Simulation summary

When AgK₂Sb [Cmcm] is calculated with r²SCAN+rVV10 shifted to the HSE06 gap, the refractive index at 589 nm (along a) is 2.87, the refractive index at 589 nm (along b) is 3.76 and the refractive index at 589 nm (along c) is 3.64.
We ran DFT (r2SCAN) on P₄Re₃ [C2/m] and found that its bulk modulus is 194 GPa.
We ran hybrid DFT (HSE06) on Ca2PdCl8 [C2/m] and found that its calculated least direct gap is 2.22 eV and its calculated band gap with spin-orbit coupling is 2.04 eV.
We ran DFT (r2SCAN) on Ni₂Rh [Cmcm] and found that its nearest neighbours (Ni–Rh) is 2.51 Å and its nearest neighbours (Ni–Ni) is 2.54 Å.
When CuN₂Zr₄ [Cmcm] is calculated with DFT (r2SCAN), the reflectance (450 nm) is 45 %, the reflectance (550 nm) is 51 %, the reflectance (633 nm) is 51 % and the reflectance (650 nm) is 51 %.
When Ca₂PSbZn [P2₁/m] is calculated with r²SCAN+rVV10, the electrons per atom (filled shells, Zn 3d) is 10, the band centre from the valence band top (filled shells, Zn 3d) is -7.61 eV, the electrons per atom (filled shells, Sb 5s) is 1.8, the band centre from the valence band top (filled shells, Sb 5s) is -9.36 eV, the electrons per atom (filled shells, Sb 5p) is 4.8 and the band centre from the valence band top (filled shells, Sb 5p) is -2.30 eV.
When B₅Bi₃O₁₂ [Pnma] is calculated with r²SCAN+SOC, the r2SCAN gap with the coupling is 3.47 eV.
We ran DFT (r2SCAN) on AuPt₂Zn₄ [Cmmm] and found that its elastic constant (C11) is 241 GPa, its elastic constant (C12) is 118 GPa, its elastic constant (C13) is 122 GPa, its elastic constant (C22) is 249 GPa, its elastic constant (C23) is 64.7 GPa and its elastic constant (C33) is 224 GPa.
We ran r²SCAN+rVV10 on As₂Ba₂Ge [P2₁/c] and found that its hole mass (at 7° from the normal to the bc plane) is 0.58 m_e, its hole mass (at 7° from c) is 1.2 m_e and its hole mass (along b) is 1.3 m_e.
We ran DFT (r2SCAN) on Al₁₂Ba₂Pd₇ [P-6] and found that its wavelength (dip in reflectance) is 450 nm and its reflectance (dip in reflectance) is 47 %.
When Au₄Sc₃Zr [R-3m] is calculated with DFT (r2SCAN), the field gradient Vzz (Zr) is -1.19 ×10²¹ V/m², the field gradient's asymmetry (Zr) is 0.00, the quadrupole coupling size (Zr) is 5.08 MHz and the highest NQR line (Zr) is 1.52 MHz.
When InIrMgZr [F-43m] is calculated with DFT (r2SCAN), the mean electron effective mass is 1.10 m_e.
When B₂Co₅Mn₂Sn [P4/mbm] is calculated with DFT (r2SCAN), the sizes of spin moments (with spin-orbit coupling, Mn) is 3.62 μB, the sizes of spin moments (with spin-orbit coupling, Co) is 0.75 μB and the net spin moment (with spin-orbit coupling) is 10.23 μB per formula unit.
When vanadium-gallium (V₃Ga) [Cmcm] is calculated with DFT (r2SCAN), the interband ε2 (0.5 eV) is 71, the interband ε2 (0.75 eV) is 48, the interband ε2 (1 eV) is 44, the interband ε2 (1.25 eV) is 42, the interband ε2 (1.5 eV) is 37 and the interband ε2 (2 eV) is 27.
When gamma-aluminum trihydride is calculated with DFT (r2SCAN), the hole mass (along b) is 0.52 m_e, the hole mass (along a) is 0.74 m_e and the hole mass (along c) is 7.0 m_e.
We ran DFT (r2SCAN) on ScMgPtAu [F-43m] and found that its volume is 18 Å³/atom.